Simulation summary

fluorinated m-HfO2(-111) slab with F coverage of 18.3 nm⁻², one impact of a neutral 50 eV Ne atom, 0° incidence (along the normal), aimed 0.1 Å from the top Hf atom, passing an F 1.8 Å above the top at 0.54 Å and an Hf at the top at 0.10 Å, slab temperature 0 K / r2SCAN molecular dynamics (remark: one trajectory, not a mean) / Ne projectile depth at deepest penetration (from the topmost host atom, positive downward): -1.35 Å / distance of closest approach between the projectile and any F atom: 1.14 Å / distance of closest approach between the projectile and any Hf atom: 2.02 Å / distance of closest approach between the projectile and any O atom: 1.58 Å / maximum recoil energy of any O target atom: 4.15 eV / maximum recoil energy of any Hf target atom: 0.90 eV